1. Ti3Fe4Ga (P4/mmm), (110) surface, 10.3 Å film: r2SCAN meta-GGA (remark: doubtful) magnetic moment per atom 0.42 μB/atom
2. Be13AsTe12 (P1), close pair: DFT-LDA theoretical widest DOS gap near the Fermi level EF 2.379 eV, theoretical energy of the lowest unoccupied state relative to the highest occupied state 0.000 eV